formula; system; theory; N 2p character of the excess-electron orbital in the rearranged anion [%]; C 2p character of the excess-electron orbital in the rearranged anion [%]; Zr 4d character of the excess-electron orbital in the rearranged anion [%]; C 2s character of the excess-electron orbital in the rearranged anion [%]; F 2p character of the excess-electron orbital in the rearranged anion [%]; attached-electron orbital fraction outside the space of occupied free-atom shells at the rearranged anion geometry [%]
gaseous ZrF4(NCMe); name: (acetonitrile)tetrafluorozirconium; ωB97M-V//ωB97X-D3(BJ); 38; 24; 15; 6; 5; 7